SnGeC2 [Cm] (-0.5% biaxial strain in the (001) plane) was studied in TASK, where its electron band mass equals 0.18 m_e.
MgHgZn3S5 [R3m] was studied in GGA-PBE, where its electron band mass equals 0.15 m_e.
Within GGA-PBE, Ga5BP6 [Cm] is found to have an electron band mass of 0.31 m_e.
LaCuOS (lanthanum copper oxysulfide) [P4/nmm] (biaxially strained by +1% in the (110) plane) was studied in PW91, where its electron band mass equals 0.60 m_e.